DFT results

* InAl3AsBi3 (Amm2): r²SCAN formation energy -0.12 eV per atom
* InGa2BP4 (R3m), +0.5% biaxial strain in the (0001) plane: LDA volume 18.9 Å³ per atom
* platinous sulfide (P4_2/mmc), uniaxial [100] strain of +2%: rVV10 calculated smallest direct gap 0.176 eV; vs measured: PtS (tetragonal, B17, P42/mmc): band gap = 0.64 eV (polycrystal, thermal gap, p-type)
* B2 CoGa (Pm-3m), +6.75% shear strain between [001] and [110]: HSE06 calculated band gap 0.00 eV
* Al2B4N5Sb (R3), lattice fixed to that of Al2B4N5As: r²SCAN mean distance to the nearest neighbour 1.643 Å, mean distance from the Sb site to its 3 nearest neighbours 2.117 Å
* Rb2KTcO4 (I-4): PBEsol shear modulus (Hill average) 11.48 GPa, Young's modulus (Hill average) 30.63 GPa, elastic constant C11 73.92 GPa, elastic constant C12 24.88 GPa, elastic constant C13 22.63 GPa
* MgBi2Te4 (R-3m), +2.4% shear strain between [0001] and [1-100]: r2SCAN+D3(BJ) energy relative to the unstrained cell 1.216 meV/atom, shear stress 0.514 GPa
* Ba2Zn3CdO6 (C2): PBEsol lowest optical phonon at the zone centre (negative if imaginary) 59.15 cm⁻¹